Calculated properties

bare W(110), surface W atom (bonded to 10 W, and to Al of the adsorbate; level with the adsorbate-free surface's top heavy atom; one of 2 alike) beside reacted AlMe2(OiPr) (split into C4H10AlO (on W) and CH3 (on W)), coverage 0.88 per nm² by r2SCAN+rVV10 (remark: other products may be lower) => lower end of the W–W bond-length range 2.68 angstrom, W-W bond length (max) 3.24 angstrom, tungsten–aluminum bond distance to the adsorbate 2.68 angstrom